[PET-OMat-S (machine-learned potential)] monoclinic Ag6CsRbSe4 (space group Cm): E_f = -0.43 eV per atom
[PBEsol+DMFT] (11-20)-oriented rhombohedral Co5Cu2 surface (space group R-3m), 3.7 Å film: theoretical bandgap = 0.00 eV
[PET-OMAD-S (machine-learned potential)] triclinic Al3Ga2In2Sb7 (space group P1), antimony-site arsenic (As_Sb) (site 3 of 7), 1 in 14: substitutional energy = -0.27 eV
[PBEsol] AuSn2Sb (space group R3m) (remark: without LO-TO splitting): highest-frequency Γ mode without LO–TO splitting = 126 cm⁻¹
[r2SCAN+D3(BJ)-ATM] tetragonal GaSi2Ti5 (space group I4/mcm), neutral vacancy on the silicon sublattice (V_Si), 32-atom cell, from the pure elements: E_f = 3.42 eV
[PBEsol] (11-20)-oriented hexagonal CuGa2InO4 surface (space group P-6m2), 4.5 Å film: valence band maximum below the vacuum level = 4.59 eV
[rev-vdW-DF2] TiSn2S6 (space group R-3), sheet, 1 layer: valence band maximum below the vacuum level = 6.87 eV
[PBEsol] lonsdaleite Si, substitutional vanadium atom, 1 in 36: lattice parameter along the a axis = 3.834 Å, lattice parameter c = 6.357 Å, average nearest-neighbor distance at the 4-coordinate dopant site = 2.415 Å, change in cell volume per atom = 0.585 %
[r2SCAN] TiW2NbSe8 (space group P-6m2), In substituting for W, 12.5% In: density of states N(E) averaged over approximately E_F ± 0.4 eV = 0.446 states/eV per atom
[PBEsol+D3(BJ)] trigonal Cl6Li2Te (space group P-31m), atomically thin sheet, 1 layer: electron affinity (EA) = 4.24 eV
[PBEsol] monoclinic Cu3PdSr4 (space group Pm): mean separation ⟨d⟩ between copper and its 3 closest neighbors = 2.466 Å, mean separation ⟨d⟩ between palladium and its 3 closest neighbors = 2.530 Å
[PBEsol] monoclinic Ga3In2PSb4 (space group Cm), neutral vacancy on the gallium sublattice (V_Ga) (next to 3 P and 1 Sb), 30-atom cell, from the pure elements (remark: doubtful): E_f = 2.20 eV
[SevenNet-l3i5 (machine-learned potential)] tetragonal CaPb7Se8 (space group P4/mmm), far pair: pair interaction energy E_int (negative values indicate attraction) = -0.021 eV
[HSE06] Sc4SnSe3 (space group Cmmm): volume per atom = 21.5 Å³ per atom
[r2SCAN+rVV10] tetragonal FeIr2Pt (space group I-4m2), iron-site manganese (Mn_Fe), 1 in 8 (remark: doubtful: it includes the strain energy of another functional's geometry): substitutional energy = -0.61 eV
[r2SCAN] Al8P5Bi2As (space group Pm): volume per atom = 23.2 Å³ per atom
[r2SCAN+rVV10] RhCoNi4Al6 (space group Pmm2), neutral Co-on-Al antisite (next to 6 Al, 2 Co, 4 Ni and 2 Rh), 24-atom cell (remark: doubtful): total spin magnetic moment of the cell = 5.229 Bohr magnetons
[PBEsol+D3] (010)-oriented orthorhombic ordered Si0.5Ge0.5O2 surface (space group Cmmm), 12.3 Å film: theoretical bandgap = 2.35 eV
[r2SCAN] tetragonal Ga3LaPt (space group I4mm): lattice parameter along the a axis = 4.369 Å, lattice parameter c = 10.51 Å, volumetric mass density = 8.992 g/cm3, average nearest-neighbor distance = 2.636 Å, minimum interatomic distance = 2.464 Å
[PBEsol+DMFT] Co2In3 (space group P-3m1): largest long-lived d-shell local moment in the paramagnetic state = 0.410 Bohr magnetons, maximum instantaneous local moment of a d shell = 1.433 Bohr magnetons
[N12] (100)-oriented orthorhombic B2La3N4 surface (space group Immm), 7.2 Å film: density of states N(E) averaged over approximately E_F ± 0.2 eV = 0.366 states/eV per atom
[PBEsol] In2Ga2AlN5 (space group Cm), neutral O interstitial, 30-atom cell, from the pure elements: E_f = 0.57 eV
[LDA] trigonal Br6Li2Ru (space group P-31m), atomically thin sheet, 2 layers: theoretical bandgap = 0.00 eV
[PBEsol] (100)-oriented tetragonal Ba2CrFO3 surface (space group P4/nmm), 9.8 Å film: surface energy = 0.85 J/m2
[PBEsol] (11-20)-oriented trigonal CdCo2F6 surface (space group P-31m), 10.3 Å film: surface energy = 0.54 J/m2
[HSE06] rhombohedral Cd4HgSTe4 (space group R3m): lattice parameter along the a axis = 4.548 Å, lattice parameter c = 55.70 Å, volumetric mass density = 5.955 g/cm3, average nearest-neighbor distance = 2.750 Å, minimum interatomic distance = 2.550 Å
[r2SCAN+D3(BJ)] trigonal S6TiZr2 (space group P-3m1), neutral vacancy on the zirconium sublattice (V_Zr), 36-atom cell: average outward relaxation of the first-neighbor shell around the defect = -0.030 Å, maximum host-atom displacement = 0.089 Å
[HSE06] tetragonal Co2GaZr5 (space group I4/mcm), gallium-site zinc (Zn_Ga), 1 in 4: substitutional energy = 1.05 eV
[PET-MAD-S 1.6+D3(BJ) (machine-learned potential)] (100)-oriented orthorhombic ordered InP0.25As0.75 surface (space group Pmn21), 10.7 Å film: surface energy = 0.74 J/m2
[HSE06] Ba2HgSbBi (space group Cmc21), (100) surface, 9.8 Å film: valence band maximum below the vacuum level = 3.92 eV
[HSE06] triclinic CdGe2O5 (space group P-1): theoretical bandgap = 3.60 eV
[r2SCAN+rVV10] (10-10)-oriented hexagonal GaNiPtSc surface (space group P63mc), 7.2 Å film: work function = 4.04 eV